{"formula": "sinoite (disilicon dinitride oxide)", "case": "phosphorus substitutional on silicon, overall spin moment 0 μB when the defect charge is +1, 1 μB when it is 0", "xc": "DD-r2SCAN", "remark": "one charge is never the lowest (negative U); the carrier changes its orbital on the way; from an extrapolated curve; such barriers missed their lab check, and real ones can be far lower", "electron capture barrier Eb (classical, CCD, initial charge state q = +1) [eV]": 0.08, "electron capture barrier from Marcus theory (initial charge state +1) [eV]": 0.09, "Marcus barrier for hole capture in charge state 0 [eV]": 1.16}
{"formula": "hexagonal lanthanum(III) oxide", "sg": "P-3m1", "case": "nitrogen substitutional on oxygen, overall spin moment 1 μB when the defect charge is +2, 0 μB when it is +1", "xc": "DFT-HSE06", "remark": "one charge is never the lowest (negative U); the host also self-traps holes; such barriers missed their lab check, and real ones can be far lower", "classical hole capture barrier at charge +1 from the configuration coordinate diagram [eV]": 0.13, "Marcus barrier for hole capture in charge state +1 [eV]": 0.13}
{"formula": "α-quartz silicon dioxide", "case": "zirconium-sulfur pair (Zr_Si–S_O), overall spin moment 0 μB when the defect charge is +2, 1 μB when it is +1, metastable arrangement when it is +1", "xc": "HISS", "remark": "it has rearranged away from the named sites; a lower electronic state was found; the carrier changes its orbital on the way; one vibration describes it poorly; from an extrapolated curve; such barriers missed their lab check, and real ones can be far lower", "electron capture barrier Eb (classical, CCD, initial charge state q = +2) [eV]": 1.18}
{"formula": "zinc-blende SiGe", "case": "hydrogen-carbon pair (H_i–C_Si), ordered-alloy cell, N↑ − N↓ equivalent to 0 μB with defect charge +1 and 1 μB with defect charge 0", "xc": "DFT-HSE06", "remark": "the same atoms are lower as another defect; such barriers missed their lab check, and real ones can be far lower", "classical hole capture barrier at charge 0 from the configuration coordinate diagram [eV]": 0.00, "Marcus barrier for hole capture in charge state 0 [eV]": 0.01}
{"formula": "monoclinic gallia", "case": "rhenium substitutional on gallium, Ga site type: 4 × O at mean 1.84 Å, spin polarization 0 μB at q = +4 and 1 μB at q = +3, metastable minimum used for q = +3", "xc": "DFT-r2SCAN", "remark": "one vibration describes it poorly; the host also self-traps holes; such barriers missed their lab check, and real ones can be far lower", "classical hole capture barrier at charge +3 from the configuration coordinate diagram [eV]": 0.38, "Marcus barrier for hole capture in charge state +3 [eV]": 0.22}
{"formula": "anatase titania", "sg": "I41/amd", "case": "vanadium substitutional on titanium, overall spin moment 1 μB when the defect charge is +2, 0 μB when it is +1", "xc": "HISS", "remark": "the same atoms are lower as another defect; the host also self-traps holes; such barriers missed their lab check, and real ones can be far lower", "classical hole capture barrier at charge +1 from the configuration coordinate diagram [eV]": 0.01, "Marcus barrier for hole capture in charge state +1 [eV]": 0.02}
{"formula": "4H-carborundum", "case": "vacancy-aluminum pair (Vac_Si–Al_Si), Si_h–Si_k site pair, M(q = -1) = 2 μ_B, M(q = -2) = 3 μ_B", "xc": "DD-r2SCAN", "remark": "the same atoms are lower as another defect; the spin is unsure; may be a broken-symmetry spin state; the pair isn't bound at some charges; such barriers missed their lab check, and real ones can be far lower", "electron capture barrier Eb (classical, CCD, initial charge state q = -1) [eV]": 2.05, "electron capture barrier from Marcus theory (initial charge state -1) [eV]": 1.93}
{"formula": "zinc(II) selenide", "case": "titanium substitutional on zinc, overall spin moment 0 μB when the defect charge is +2, 1 μB when it is +1", "xc": "HISS", "remark": "such barriers missed their lab check, and real ones can be far lower", "classical hole capture barrier at charge +1 from the configuration coordinate diagram [eV]": 0.09, "Marcus barrier for hole capture in charge state +1 [eV]": 0.09}
{"formula": "α-aluminium oxide", "sg": "R-3c", "case": "molybdenum interstitial, overall spin moment 1 μB when the defect charge is -1, 0 μB when it is -2", "xc": "DD-r2SCAN", "remark": "one charge is never the lowest (negative U); such barriers missed their lab check, and real ones can be far lower", "electron capture barrier Eb (classical, CCD, initial charge state q = -1) [eV]": 0.27, "electron capture barrier from Marcus theory (initial charge state -1) [eV]": 0.26}
{"formula": "boron nitride", "sg": "F-43m", "case": "carbon substitutional on boron, overall spin moment 1 μB when the defect charge is 0, 0 μB when it is -1", "xc": "DFT-HSE06", "remark": "one charge is never the lowest (negative U); from an extrapolated curve; such barriers missed their lab check, and real ones can be far lower", "classical hole capture barrier at charge -1 from the configuration coordinate diagram [eV]": 1.11}
{"formula": "cubic boron monoarsenide", "sg": "F-43m", "case": "manganese substitutional on boron, overall spin moment 3 μB when the defect charge is +1, 4 μB when it is 0", "xc": "DFT-r2SCAN", "remark": "may be a broken-symmetry spin state; such barriers missed their lab check, and real ones can be far lower", "classical hole capture barrier at charge 0 from the configuration coordinate diagram [eV]": 0.00, "Marcus barrier for hole capture in charge state 0 [eV]": 0.00}
{"formula": "monoclinic zirconium oxide", "sg": "P21/c", "case": "nitrogen substitutional on oxygen, O site type: 3 × Zr at mean 2.09 Å, spin polarization 1 μB at q = +2 and 0 μB at q = +1, metastable minimum used for q = +2", "xc": "DD-r2SCAN", "remark": "one charge is never the lowest (negative U); such barriers missed their lab check, and real ones can be far lower", "electron capture barrier Eb (classical, CCD, initial charge state q = +2) [eV]": 1.52, "electron capture barrier from Marcus theory (initial charge state +2) [eV]": 1.22}
{"formula": "beta-trisilicon tetranitride", "case": "vacancy-carbon pair (Vac_N–C_Si), N site with Si coordination number 3 and average bond distance 1.73 Å, supercell moment 1 μB for charge +2, 0 μB for charge +1", "xc": "DFT-r2SCAN", "remark": "one charge is never the lowest (negative U); one charge would lose its carrier to a band; such barriers missed their lab check, and real ones can be far lower", "classical hole capture barrier at charge +1 from the configuration coordinate diagram [eV]": 0.47}
{"formula": "bixbyite In2O3", "sg": "Ia-3", "case": "As on O's site, net spin 1 μB at charge +2 and 0 μB at charge +1", "xc": "DD-r2SCAN", "remark": "it has rearranged away from the named sites; one charge is never the lowest (negative U); such barriers missed their lab check, and real ones can be far lower", "electron capture barrier Eb (classical, CCD, initial charge state q = +2) [eV]": 0.13, "electron capture barrier from Marcus theory (initial charge state +2) [eV]": 0.14}
{"formula": "InGaZnO4", "sg": "P2/m", "case": "W on In's site next to Zn on Ga's site, with its cations ordered, on the In site with 6 O neighbours at a mean 2.19 Å, net spin 0 μB at charge +2 and 1 μB at charge +1", "xc": "DD-r2SCAN", "remark": "such barriers missed their lab check, and real ones can be far lower", "electron capture barrier Eb (classical, CCD, initial charge state q = +2) [eV]": 0.00, "electron capture barrier from Marcus theory (initial charge state +2) [eV]": 0.00, "classical hole capture barrier at charge +1 from the configuration coordinate diagram [eV]": 1.36, "Marcus barrier for hole capture in charge state +1 [eV]": 0.53}
{"formula": "aluminium nitride", "case": "chromium substitutional on aluminum, overall spin moment 3 μB when the defect charge is 0, 4 μB when it is -1", "xc": "HISS", "remark": "such barriers missed their lab check, and real ones can be far lower", "electron capture barrier Eb (classical, CCD, initial charge state q = 0) [eV]": 1.04, "electron capture barrier from Marcus theory (initial charge state 0) [eV]": 0.94, "Marcus barrier for hole capture in charge state -1 [eV]": 2.39}
{"formula": "monoclinic HfO2", "sg": "P21/c", "case": "C on O's site next to Si on Hf's site, on the O site with 4 Hf neighbours at a mean 2.20 Å, net spin 1 μB at charge +1 and 0 μB at charge 0", "xc": "DFT-HSE06", "remark": "it has rearranged away from the named sites; one charge is never the lowest (negative U); the host also self-traps holes; such barriers missed their lab check, and real ones can be far lower", "classical hole capture barrier at charge 0 from the configuration coordinate diagram [eV]": 1.16, "Marcus barrier for hole capture in charge state 0 [eV]": 1.19}
{"formula": "gallium(III) arsenide", "case": "hydrogen-oxygen pair (H_i–O_As), overall spin moment 0 μB when the defect charge is +2, 1 μB when it is +1", "xc": "DFT-r2SCAN", "remark": "one charge is never the lowest (negative U); one vibration describes it poorly; such barriers missed their lab check, and real ones can be far lower", "classical hole capture barrier at charge +1 from the configuration coordinate diagram [eV]": 0.05, "Marcus barrier for hole capture in charge state +1 [eV]": 0.02}
{"formula": "hafnium zirconate", "sg": "Pc", "case": "hydrogen-carbon pair (H_i–C_O), O position, neighbour shell 2 Hf + 1 Zr averaging 2.11 Å, spin moment 1 μB at q = 0, 0 μB at q = -1, metastable at q = -1", "xc": "DFT-r2SCAN", "remark": "one charge is never the lowest (negative U); such barriers missed their lab check, and real ones can be far lower", "electron capture barrier Eb (classical, CCD, initial charge state q = 0) [eV]": 0.55, "electron capture barrier from Marcus theory (initial charge state 0) [eV]": 0.43}
{"formula": "hafnium orthosilicate", "sg": "I41/amd", "case": "iron substitutional on hafnium, overall spin moment 7 μB when the defect charge is +1, 6 μB when it is 0, metastable arrangement when it is 0", "xc": "DFT-HSE06", "remark": "the carrier changes its orbital on the way; from an extrapolated curve; such barriers missed their lab check, and real ones can be far lower", "classical hole capture barrier at charge 0 from the configuration coordinate diagram [eV]": 0.15, "Marcus barrier for hole capture in charge state 0 [eV]": 0.14}
{"formula": "gallium(III) nitride", "case": "fluorine-lithium pair (F_i–Li_Ga), overall spin moment 1 μB when the defect charge is 0, 0 μB when it is -1", "xc": "HISS", "remark": "the same atoms are lower as another defect; from an extrapolated curve; such barriers missed their lab check, and real ones can be far lower", "classical hole capture barrier at charge -1 from the configuration coordinate diagram [eV]": 0.13}
{"formula": "rutile SnO2", "sg": "P42/mnm", "case": "Zn on Sn's site, net spin 3 μB at charge +1 and 2 μB at charge 0", "xc": "DD-r2SCAN", "remark": "the same atoms are lower as another defect; the carrier changes its orbital on the way; from an extrapolated curve; such barriers missed their lab check, and real ones can be far lower", "electron capture barrier Eb (classical, CCD, initial charge state q = +1) [eV]": 0.51, "classical hole capture barrier at charge 0 from the configuration coordinate diagram [eV]": 0.00}
{"formula": "elemental silicon", "case": "fluorine-tin pair (F_i–Sn_Si), overall spin moment 0 μB when the defect charge is +1, 1 μB when it is 0, metastable arrangement when it is +1", "xc": "DFT-HSE06", "remark": "it has rearranged away from the named sites; one charge is never the lowest (negative U); the pair isn't bound at some charges; from an extrapolated curve; such barriers missed their lab check, and real ones can be far lower", "electron capture barrier Eb (classical, CCD, initial charge state q = +1) [eV]": 0.02, "electron capture barrier from Marcus theory (initial charge state +1) [eV]": 0.00, "Marcus barrier for hole capture in charge state 0 [eV]": 1.69}
{"formula": "zinc-blende ZnS", "sg": "F-43m", "case": "vacancy of S, net spin 0 μB at charge +2 and 1 μB at charge +1", "xc": "HISS", "remark": "one charge is never the lowest (negative U); such barriers missed their lab check, and real ones can be far lower", "electron capture barrier Eb (classical, CCD, initial charge state q = +2) [eV]": 0.15, "electron capture barrier from Marcus theory (initial charge state +2) [eV]": 0.06, "classical hole capture barrier at charge +1 from the configuration coordinate diagram [eV]": 0.39, "Marcus barrier for hole capture in charge state +1 [eV]": 0.51}